At the r²SCAN level, a Zn atom (neighbours O at 1.94, 2.02, 2.18 and 2.22 Å; nearest metal Zn at 2.78 Å; 3.61 Å from the defect) at an O vacancy holding one H (charge 0; as H on metal; the missing O was bonded to 1 Ga and 3 Zn; nearest metals Zn at 1.7 Å, Zn at 2.0 Å, Ga at 2.2 Å, Zn at 2.7 Å and Zn at 3.0 Å) in amorphous gallium-zinc oxide (1:1 Ga:Zn) (remark: not checked against measurements; a learned potential made the glass; it may ionize in a larger cell; the isotropic part lacks core polarization; this form is never the stable one in HSE06) shows a Fermi contact term a_iso for ⁶⁷Zn of 304 MHz, a smallest-magnitude principal value of the ⁶⁷Zn hyperfine tensor of 294 MHz, an intermediate-magnitude ⁶⁷Zn A-tensor principal component of 298 MHz and a largest-magnitude ⁶⁷Zn A-tensor principal component of 318 MHz.
At the HSE06 on r2SCAN geometries level, a Zn atom (neighbours O at 1.88 and 1.93 Å; H at 1.74 Å; nearest metal Ga at 2.55 Å; 1.55 Å from the defect) at an O vacancy holding one H (charge 0; as H on metal; the missing O was bonded to 2 Ga and 1 Zn; nearest metals Zn at 1.6 Å, Ga at 1.9 Å, Ga at 2.1 Å, Zn at 3.1 Å and Zn at 3.5 Å) in amorphous gallium-zinc oxide (1:2 Ga:Zn) (remark: not checked against measurements; a learned potential made the glass; the isotropic part lacks core polarization; this form is never the stable one in HSE06) shows a Fermi contact term a_iso for ⁶⁷Zn of 58.2 MHz, a smallest-magnitude principal value of the ⁶⁷Zn hyperfine tensor of 44.9 MHz, an intermediate-magnitude ⁶⁷Zn A-tensor principal component of 46.0 MHz and a largest-magnitude ⁶⁷Zn A-tensor principal component of 83.6 MHz.
At the LAK on r2SCAN geometries level, a Zn atom (neighbours O at 1.94 and 1.97 Å; H at 1.64 Å; nearest metal Zn at 2.45 Å; 1.45 Å from the defect) at an O vacancy holding one H (charge 0; as H on metal; the missing O was bonded to 1 In and 2 Zn; nearest metals Zn at 1.5 Å, Zn at 2.2 Å, In at 2.3 Å, Ga at 3.0 Å and Zn at 3.4 Å) in low-density amorphous InGaZnO4 (5.53 g/cm³) (remark: not checked against measurements; a learned potential made the glass; it may ionize in a larger cell; the isotropic part lacks core polarization; this form is never the stable one in HSE06) shows a Fermi contact term a_iso for ⁶⁷Zn of 150 MHz, a smallest-magnitude principal value of the ⁶⁷Zn hyperfine tensor of 137 MHz, an intermediate-magnitude ⁶⁷Zn A-tensor principal component of 141 MHz and a largest-magnitude ⁶⁷Zn A-tensor principal component of 173 MHz.
According to r²SCAN, a Zn atom (neighbours O at 1.90 and 1.99 Å; H at 1.69 Å; nearest metal In at 2.77 Å; 1.69 Å from the defect) at an O vacancy holding one H (charge 0; as H on metal; the missing O was bonded to 2 In and 1 Zn; nearest metals Zn at 1.8 Å, In at 2.2 Å, In at 2.3 Å, Zn at 2.9 Å and Ga at 3.5 Å) in amorphous 2:1:2 indium-gallium-zinc oxide (remark: not checked against measurements; a learned potential made the glass; it may ionize in a larger cell; the isotropic part lacks core polarization; this form is never the stable one in HSE06) has a Fermi contact term a_iso for ⁶⁷Zn of 244 MHz, a smallest-magnitude principal value of the ⁶⁷Zn hyperfine tensor of 232 MHz, an intermediate-magnitude ⁶⁷Zn A-tensor principal component of 234 MHz and a largest-magnitude ⁶⁷Zn A-tensor principal component of 267 MHz.